ordered PdSe1.5S0.5 (space group P2_1) (uniaxially strained by +0.5% along [010]) was studied in rev-vdW-DF2 (remark: doubtful), where its density of states N(E) averaged over approximately E_F ± 0.4 eV equals 0.238 states/eV per atom.
LiCo2 (space group P6_3/mmc) (moments aligned ferromagnetically) was studied in LDA, where its density of states N(E) averaged over approximately E_F ± 0.4 eV equals 1.008 states/eV per atom, its spin polarisation of the electronic states near the Fermi level equals -56.52 % and its largest on-site spin moment equals 1.592 μB.
Hf5NbC2N4 (space group P-3m1) was studied in LDA (VWN), where its density of states N(E) averaged over approximately E_F ± 0.4 eV equals 0.292 states/eV per atom.
spinel Ni3O4 was studied in GGA-PBEsol (remark: doubtful), where its density of states N(E) averaged over approximately E_F ± 0.4 eV equals 0.508 states/eV per atom and its largest on-site spin moment equals 1.022 μB.